Q: What does DFT (LDA) give for Mg-doped rock-salt BaO (1 Mg replacing Ba in 16 formula units) (stress-free, space group R3m, pseudocubic axes a ≤ b ≤ c, single domain at 0 K and fixed strain) (remark: the same calculation in r2SCAN+rVV10 missed its lab check; the cell is polar, so this may be a frozen ferroelectric's response)?
A: The lowest principal static permittivity is 44.3, the middle principal static permittivity is 46.3 and the highest principal static permittivity is 46.3.

Task: estimate the DFT-PBEsol result for TiO2 in the rutile structure with Ti partially replaced by Ga and P (1 and 1, respectively, in 16 formula units) (lowest arrangement found, stress-free, space group P1, the ideal rutile cell's axes a ≤ b, single domain at 0 K and fixed strain) (remark: the same calculation in r2SCAN+rVV10 missed its lab check; the rutile cell can't hold a distortion that may lower it; the cell is polar, so this may be a frozen ferroelectric's response; undoped rutile TiO2 comes out much too soft).
Answer: lowest principal static permittivity 104, middle principal static permittivity 157 and highest principal static permittivity 172

Task: estimate the DFT-PBEsol result for TiO2 in the rutile structure with Ti partially replaced by Zn and Ta (2 and 4, respectively, in 12 formula units) (lowest arrangement found, stress-free, space group Cmmm, the ideal rutile cell's axes a ≤ b, single domain at 0 K and fixed strain) (remark: the same calculation in r2SCAN+rVV10 missed its lab check; undoped rutile TiO2 comes out much too soft).
Answer: lowest principal static permittivity 108, middle principal static permittivity 184 and highest principal static permittivity 195

Task: estimate the DFT (LDA) result for a superlattice of alternating rutile TiO2 and HfO2 layers in the (101) orientation (1 and 3 cation planes in turn, stress-free, space group Pc, the ideal rutile cell's axes, single domain at 0 K and fixed strain) (remark: the same calculation in r2SCAN+rVV10 missed its lab check; the cell is polar, so this may be a frozen ferroelectric's response; undoped rutile TiO2 comes out much too soft).
Answer: lowest principal static permittivity 31.4, middle principal static permittivity 35.5 and highest principal static permittivity 39.1